DFT results

| formula | symmetry | system | method | remark | result |
|---|---|---|---|---|---|
| Y-doped layered hexagonal Al0.83Sc0.17N (2.08% of cation sites, layers held flat) | - | stress-free, Al39Sc8YN48 SQS supercell, one configuration | r2SCAN+rVV10 | the same calculation in HSE06 missed its lab check | theoretical band gap (counting any defect levels) 2.56 eV |
| Pbca Hf0.5Zr0.5O2 doped with 6.25% Sc on the cation sublattice, with 1.56% charge-compensating plus 1.56% uncompensated vacancies on the O sublattice | - | stress-free, Hf15Zr15Sc2O62 SQS supercell, one configuration | LDA | not checked against measurements | theoretical band gap (counting any defect levels) 1.15 eV |
| AlN in the flat-layer P6_3/mmc-type hexagonal structure (planarity imposed), with Ca on 16.7% and Ti on 16.7% of cation sites | - | stress-free, Al32Ca8Ti8N48 SQS supercell, one configuration | HSE06 on r2SCAN+rVV10 geometries | this method missed its lab check | theoretical band gap (counting any defect levels) 1.52 eV |
| Hf0.5Zr0.5O2:Gd,Ga (antipolar Pbca, Gd = 6.25% of cations, Ga = 6.25% of cations, compensating V_O = 3.12% of O sites) | - | stress-free, Hf14Zr14Gd2Ga2O62 SQS supercell, one configuration | r2SCAN+rVV10 | not checked against measurements; 4f levels left out | theoretical band gap (counting any defect levels) 4.16 eV |
| wurtzite Al0.75Sc0.25N with 8.33% Zn on the cation sublattice and 8.33% O on the anion sublattice | - | stress-free, Al32Sc12Zn4N44O4 SQS supercell, one configuration | LDA | the same calculation in HSE06 missed its lab check | theoretical band gap (counting any defect levels) 2.98 eV |
| zinc-blende-type GaN alloyed with Ca and Ta at cation fractions of 25% and 12.5%, respectively | - | stress-free, Ga30Ca12Ta6N48 SQS supercell, one configuration | HSE06 on r2SCAN+rVV10 geometries | this method missed its lab check | theoretical band gap (counting any defect levels) 2.15 eV |
| orthorhombic Ca3Zr2O7 | Cmc2_1, #36 | - | DD-PBE0 on r2SCAN+rVV10 geometries | - | theoretical band gap 6.25 eV |
| substoichiometric polar Pca2_1 HfO2 with uncompensated oxygen vacancies occupying 1.56% of the O sublattice | - | (111) film at 0% biaxial strain, Hf32O63 cell, uniform polarization reversal with the polar and spacer layers swapping roles | HSE06 on r2SCAN+rVV10 geometries | another path to the same state is lower | theoretical band gap (at the transition state) 2.79 eV |
| P42/nmc tetragonal HfO2, La on 6.25% of cation sites, compensating O vacancies on 1.56% of O sites | - | Hf30La2O63 SQS supercell, one configuration, matched to the polar phase's (111) plane at -1% biaxial strain, own lowest-energy orientation | HSE06 on r2SCAN+rVV10 geometries | not checked against measurements; the tetragonal cell is distorted, and is tetragonal only on average | theoretical band gap (counting any defect levels) 5.80 eV |
| Pbca Hf0.5Zr0.5O2 with 12.5% Nb on the cation sublattice and 3.12% of the cation sites left vacant for charge compensation | - | stress-free, Zr14Hf13Nb4O64 SQS supercell, one configuration | LDA | not checked against measurements | theoretical band gap (counting any defect levels) 2.86 eV |
| polar o-ZrO2 with 6.25% of the cations replaced by Y, placed by filling adjacent cation planes normal to its b axis in turn, and 1.56% of the O sites vacant for compensation | - | no applied stress, Zr30Y2O63 supercell, polarity inversion in 32 f.u. via the lowest-energy unconstrained route found | HSE06 on r2SCAN+rVV10 geometries | - | theoretical band gap (at the transition state) 5.21 eV |
| polar orthorhombic (Pca21) ZrO2 with Sc on 6.25% of the cation sites and compensating vacancies on 1.56% of the O sites | - | (001) film at 0% biaxial strain, one quasi-random Zr30Sc2O63 cell, uniform polarization reversal with the polar and spacer layers swapping roles | HSE06 on r2SCAN+rVV10 geometries | - | theoretical band gap (at the transition state) 5.36 eV |
| polar Pca2₁ HfO2 with cation-site Y and anion-site F fractions of 12.5% and 6.25% respectively | - | stress-free, Hf28Y4O60F4 SQS supercell, one configuration | HSE06 on r2SCAN+rVV10 geometries | not checked against measurements | theoretical band gap (counting any defect levels) 6.07 eV |
| neodymium-doped ZrO2, monoclinic P21/c polymorph, 12.5% cation-site substitution, 3.12% of O sites vacant as compensation | - | stress-free, Zr28Nd4O62 SQS supercell, one configuration | HSE06 | not checked against measurements; 4f levels left out | theoretical band gap (counting any defect levels) 5.17 eV |
| rock salt Al0.67Sc0.33N with Ga on 50% of the cation sites | - | stress-free, one quasi-random Ga24Sc16Al8N48 cell | HSE06 on r2SCAN+rVV10 geometries | this method missed its lab check | theoretical band gap (counting any defect levels) 3.00 eV |
| zinc-blende-type AlN alloyed with Zn and Ta at cation fractions of 25% and 12.5%, respectively | - | stress-free, Al30Zn12Ta6N48 SQS supercell, one configuration | LDA | the same calculation in HSE06 missed its lab check | theoretical band gap (counting any defect levels) 0.92 eV |
| TiO2 in the rutile structure with Hf occupying 1 of the Ti sites in 8 formula units | - | film orientation: (110), biaxial strain: 0%, SG: C2/m | HSE06 on r2SCAN+rVV10 geometries | not checked against measurements; for one orientation of the dopants | theoretical band gap 3.54 eV |
| P42/nmc tetragonal ZrO2, La on 18.8% of cation sites, compensating O vacancies on 4.69% of O sites | - | stress-free, Zr26La6O61 SQS supercell, one configuration | PBEsol | not checked against measurements; the tetragonal cell is distorted, and is tetragonal only on average; nearer to cubic than to tetragonal | theoretical band gap (counting any defect levels) 3.57 eV |
| magnesium-doped HfO2 in the polar Pca2_1 phase, Mg on 3.12% of cation sites with compensating V_O on 1.56% of O sites | - | (001) thin film under 0% biaxial strain, one quasirandom Hf31MgO63 supercell | r2SCAN+rVV10 | not checked against measurements | theoretical band gap (counting any defect levels) 4.19 eV |
| HfO2 (polar orthorhombic, No. 29) doped with Lu and Nb on 6.25% and 6.25% of the cation sites respectively | - | zero stress, one Hf28Lu2Nb2O64 SQS supercell, coherent switching, oxygen moving across the cation planes, Pbcm pathway | HSE06 on r2SCAN+rVV10 geometries | - | theoretical band gap (at the transition state) 4.72 eV |
| wurtzite GaN co-doped with Zn (4.17% of cation sites) and Si (4.17% of cation sites) | - | 0 GPa, one Ga44Zn2Si2N48 quasirandom supercell, lowest of the unconstrained ferroelectric switching paths found, 48 formula units | HSE06 on r2SCAN+rVV10 geometries | - | theoretical band gap (at the transition state) 2.96 eV |
| beryllium-doped HfO2, monoclinic P21/c polymorph, 3.12% cation-site substitution, 1.56% of O sites vacant as compensation | - | Hf31BeO63 SQS supercell, one configuration, matched to the polar phase's (001) plane at -2% biaxial strain, own lowest-energy orientation | HSE06 on r2SCAN+rVV10 geometries | not checked against measurements | theoretical band gap (counting any defect levels) 5.40 eV |
| tetragonal HfO2:Si (P42/nmc, Si at 3.12% of cations) | - | stress-free, Hf31SiO64 SQS supercell, one configuration | LDA | not checked against measurements | theoretical band gap (counting any defect levels) 4.35 eV |
| the 180° domain wall on (31-40) in wurtzite SiC | - | an IDB* with a kink every 3½ cells, whose step moves those kinks, at +2% biaxial strain across the polar axis | r2SCAN+rVV10 | not checked against measurements; small changes of the gap are unreliable | theoretical band gap (of a single domain, on the supercell's k-mesh) 2.82 eV; theoretical band gap (with the walls, on the supercell's k-mesh) 2.74 eV; valence band maximum referenced to the monodomain VBM 0.11 eV; conduction band offset relative to a single domain 0.03 eV |
| P42/nmc tetragonal ZrO2, La on 6.25% of cation sites, compensating O vacancies on 1.56% of O sites | - | Zr30La2O63 SQS supercell, one configuration, matched to the polar phase's (001) plane at -2% biaxial strain, own lowest-energy orientation | PBEsol | not checked against measurements; the tetragonal cell is distorted, and is tetragonal only on average | theoretical band gap (counting any defect levels) 3.97 eV |
| ZB ZnO containing 4.17% strontium (cation basis) | - | stress-free, Zn46Sr2O48 SQS supercell, one configuration | r²SCAN | the same calculation in HSE06 missed its lab check | theoretical band gap (counting any defect levels) 1.25 eV |
| wurtzite Al0.75Sc0.25N with Ge on 6.25% of the cation sites and compensating vacancies on 2.08% of the cation sites | - | stress-free, one quasi-random Al32Sc12Ge3N48 cell, lowest unconstrained path found for polarization reversal in 48 formula units | HSE06 on r2SCAN+rVV10 geometries | - | theoretical band gap (at the transition state) 3.89 eV |
| NaTaO3 with the ilmenite structure | - | space group R-3, zero stress | HSE06 on r2SCAN+rVV10 geometries | not checked against measurements; the ilmenite-type cell's phonons weren't tested | theoretical band gap 6.38 eV |
| polar orthorhombic (Pca21) HfO2 with Ce on 6.25% of the cation sites | - | (111) film at 0% biaxial strain, one quasi-random Hf30Ce2O64 cell, uniform polarization reversal through the tetragonal structure | HSE06 on r2SCAN+rVV10 geometries | - | theoretical band gap (at the transition state) 4.20 eV |
| 4-formula-unit perovskite SrTiO3 cell containing 1 Mg and 1 W in place of Ti atoms | - | lowest-energy configuration found, relaxed to zero stress, space group P-1 | HSE06 on r2SCAN+rVV10 geometries | not checked against measurements; its symmetry isn't settled | theoretical band gap 3.69 eV |
| rock-salt AlN co-doped with 8.33 at.% Ca and 8.33 at.% Ge (cation basis) | - | stress-free, Al40Ca4Ge4N48 SQS supercell, one configuration | LDA | the same calculation in HSE06 missed its lab check | theoretical band gap (counting any defect levels) 2.69 eV |
| wurtzite AlN with 16.7% Yb on the cation sublattice | - | stress-free, single Al40Yb8N48 special quasirandom structure, collective polarization reversal through the hexagonal-BN-like intermediate | HSE06 on r2SCAN+rVV10 geometries | 4f levels left out | theoretical band gap (at the transition state) 3.52 eV |